Li2CuAs in P63/mmc, (0001) surface | r2SCAN+rVV10 | surface energy γ 0.53 J/m^2